Simulation summary

compound & symmetry & case & method & remark & result & lab value \\
\hline
orthorhombic Zr$_2$HI$_6$ & #38 & - & r²SCAN & - & ratio of the highest to the middle plasma frequency in r2SCAN 9.2 & - \\
NaMnBi & P4/nmm & - & HSE & - & calculated band gap 1.11 eV & - \\
rhombohedral aluminum arsenite & #148 & - & r²SCAN+rVV10 & - & density 4.04 g/cm³; cohesive energy 5.41 eV/atom & - \\
NiAs-type barium monoxide & - & - & a calculation of effective masses (r²SCAN on HSE06's structure, without spin-orbit coupling) & - & mean hole mass 1.215 mₑ; density-of-states mass of the electrons 1.267 mₑ; electron mass in the lightest direction 0.499 mₑ; electron mass in the heaviest direction 0.633 mₑ; electrons' distance to the next band at their edge 2.44 eV; density-of-states mass of the holes 3.083 mₑ & BaO (phase not stated): electron mass 0.59 m_e (600 K, Hall mobility) \\
rhombohedral Pd$_6$Pt$_9$P$_2$ & #148 & - & r²SCAN & - & formation energy -0.18 eV per atom & - \\
rhombohedral uranium mononitride & #166 & - & r²SCAN & - & formation energy -1.52 eV per atom & UN (Fm-3m): formation enthalpy -296.49 kJ/mol (298.15 K) \\
hexagonal molybdenum(IV) sulfide & #187 & - & r²SCAN+D4 & - & formation energy -0.97 eV per atom & MoS2 (P63/mmc): formation enthalpy -276.01 kJ/mol (298 K) \\
orthorhombic KMgAlF$_6$ & #74 & - & r²SCAN & - & volume 13.6 Å³ per atom & - \\
Cs2LiYBr6 & Fm-3m & - & r²SCAN, of the electrons alone, at long wavelengths & - & birefringence 0.000; refractive index 1.780 & - \\
SrAcPt₂Sb₂ & P3̄m1, no. 164 & - & GGA-PBEsol & - & phonon-limited resistivity at 300 K along the best direction, with spin-orbit coupling 24.56 μΩ cm; ratio of the highest to the lowest resistivity by direction, with spin-orbit coupling 27.94; phonon-limited resistivity at 77 K by Ziman's formula, with spin-orbit coupling 7.84 μΩ cm; rise of the phonon-limited resistivity with temperature at 300 K, with spin-orbit coupling 0.343 % per K; Drude lifetime of the electrons at 300 K, with spin-orbit coupling 12.5 fs; plasma energy in PBEsol, with spin-orbit coupling 3.28 eV & - \\
rhombohedral ZnHfF$_6$ & #148 & - & r²SCAN, of the electrons alone, at long wavelengths & - & refractive index 1.482; birefringence 0.008 & - \\
tetragonal MoSiO$_4$ & #88 & spin-restricted & r²SCAN & - & volume 9.1 Å³ per atom & - \\
hexagonal TiCuSb & #194 & - & r²SCAN & - & largest atomic moment 0.82 μB; magnetisation 0.23 T; size of the spin polarisation at Fermi level 42 %; lead of parallel spins over the best other order 33 meV per magnetic atom & - \\
triclinic In$_3$PO$_4$ & #1 & - & an independent-particle absorption spectrum (r²SCAN, shifted to G0W0's gap) & - & spread of the onset of absorption between polarisations 0.10 eV; limiting solar efficiency of a film 500 nm thick 19.0 %; absorption coefficient at 315 nm 42.04 per μm; birefringence at 315 nm 1.692; refractive index at 315 nm 1.79; calculated height of the onset of absorption above the band gap 0.47 eV & - \\
Cs2HgO2 & I4/mmm & - & r²SCAN, averaged at 300 K & - & mean hole mass 2.06 mₑ & - \\
cubic Cs$_2$NaCrCl$_6$ & #225 & - & r²SCAN+rVV10 & - & magnetic moment 0.00 μB per atom & - \\
rhombohedral Mg$_4$As$_2$Se & #166 & - & r²SCAN+rVV10 & without LO-TO splitting & highest zone-center phonon 317 cm⁻¹ & - \\
PdGa2Se4 & I4/m & - & r²SCAN+rVV10 & - & volume 23.4 Å³ per atom & - \\
LuPtZn & Pnma & - & r²SCAN+rVV10 & - & share of sunlight that a flat surface absorbs 39 %; plasmonic quality −ε1/ε2 at 633 nm 0.47; reflectance at 633 nm 58 %; transmittance of daylight through a film 10 nm thick 32 %; contrast of the reflectance between polarisations at 633 nm 23 points & - \\
Cu3NbSe2S2 & Cmm2 & - & r²SCAN+rVV10 & - & volume 21.1 Å³ per atom & - \\
AgMo3Te3 & P63/m & - & r²SCAN+rVV10 & - & magnetic moment 0.00 μB per atom & - \\
monoclinic Li$_2$Mg$_4$Hf$_9$N$_{14}$ & #12 & - & r²SCAN+rVV10 & - & width of the hyperbolic range of photon energy 0.00 eV; chroma C* 4; lightness L* 53; redness a* -4; yellowness b* -1; least plasma energy over polarisations 1.83 eV & - \\
monoclinic Nb$_3$Co$_2$B$_6$ & #12 & - & r²SCAN & - & volume 9.5 Å³ per atom & - \\
cubic Nb$_4$C$_3$H & #221 & - & GGA-PBEsol & - & logarithmic mean energy of the phonons that couple 30.2 meV; London penetration depth without defects 57 nm; coherence length without defects 87 nm; spread of the superconducting gap over the Fermi surface 49 %; product of λ and the phonons' mean square energy 1122 meV² & - \\